tetragonal Cu4Pd2Ca2P5 (space group I4/mmm), neutral vacant Ca site (VCa), 26-atom cell, chemical potentials of the pure elements by MS0 (remark: doubtful: it includes the strain energy of another functional's geometry) => E_form 2.97 eV